Simulation summary

## WHfC2 [R-3m]
DFT-PBEsol results
density of states within about 0.2 eV of the Fermi energy: 0.275 states/eV per atom
⟨v_F⟩: 6.250 10⁵ m/s

## hafnium titanium niobium nitride (HfTi₂NbN₄) [P2/m], +2.25% shear deformation between [100] and [010]
DFT-PBE results
density of states within about 0.2 eV of the Fermi energy: 0.436 states/eV per atom
elastic strain energy: 2.692 meV atom⁻¹
shearing stress: 3.703 GPa

## ordered Sn₀.₁₂₅Si₀.₈₇₅ [P4̄3m]
GFN1-xTB (tight binding) results
remark: without LO-TO splitting
top zone-centre optical mode: 437 cm^-1

## tantalum molybdenum selenide (TaMoSe₄) [P6̄m2]
PBE+D3(BJ) results
minimum optical phonon frequency ω_min at the Γ point (imaginary modes negative): 24.43 cm^-1

## manganese iron oxide (MnFe₂O₃) [Cmmm]
PBE+U results
unit-cell parameter a: 4.526 Å
cell parameter along the b axis: 12.81 Å
unit-cell parameter c: 4.525 Å

## Li₂TaOF₅ [P3₁]
SevenNet-l3i5+D3(BJ) (machine-learned potential) results
minimum optical phonon frequency ω_min at the Γ point (imaginary modes negative): 60.60 cm^-1

## hafnium tungsten titanium oxide (Hf₂WTiO₈) [Cmmm]
LAK results
remark: doubtful
density of states within about 0.4 eV of the Fermi energy: 0.484 states/eV per atom

## 2H-GaS
HSE06@PBE results
calculated E_g^dir: 2.691 eV
expt.: smallest direct gap = 3.1 eV (hexagonal layered)

## indium gallium aluminum nitride (InGaAlN₃) [Imm2]
GW (G0W0@PBE) results
calculated E_g^dir: 1.939 eV

## ordered SnS₀.₅Se₁.₅ [Pm], +0.8% [001] uniaxial strain
PBE+D3(BJ) results
elastic strain energy: 0.431 meV atom⁻¹
uniaxial stress (+ tensile, − compressive): 0.754 GPa

## WMoGe₂Si₂ [C2/m], -1.5% equibiaxial strain in (010)
DFT-PBEsol results
density of states within about 0.2 eV of the Fermi energy: 0.123 states/eV per atom
elastic strain energy: 9.623 meV atom⁻¹
mean in-plane normal stress in the tension-positive convention: -7.420 GPa

## ordered Zr₀.₇₅Ti₀.₂₅S₂, sheet
DFT-HSE06 results
calculated band gap E_g: 1.54 eV

## ordered Ge₀.₅Si₀.₅O₂ [Cmmm], +0.8% equibiaxial strain in (001)
GW (G0W0@PBE) results
calculated E_g^dir: 4.931 eV

## hafnium vanadium selenide (HfVSe₄), sheet, keeping the HfVS₄ lattice
DFT-PBEsol results
E_vac − E_F: 5.14 eV

## C15 NbCr2 [Fd-3m], +3% biaxial strain in the (001) plane
DFT-PBE results
calculated band gap E_g: 0.00 eV

## ordered NbAs₀.₂₅P₀.₇₅ [P1]
PET-MAD-S 1.6 (machine-learned potential) results
heat of formation: -1.03 eV atom⁻¹